1. amorphous InGaZnO₄ with a low mass density of 5.24 g cm⁻³, O atom (neighbours Ga at 1.79 Å (which has 4 O), Ga at 1.79 Å (4 O); 2.98 Å from the defect) at an O vacancy (charge +2; the missing O was bonded to 2 In and 2 Zn; nearest metals Zn at 2.3 Å, Zn at 3.1 Å, In at 3.1 Å and In at 3.2 Å): r²SCAN with a full core hole (remark: such values missed their lab check; a learned potential made the glass) O K-edge NEXAFS onset shift referenced to the same atom without the defect -0.98 eV, shift in the center of gravity of the O K-edge absorption relative to the same atom without the defect -0.49 eV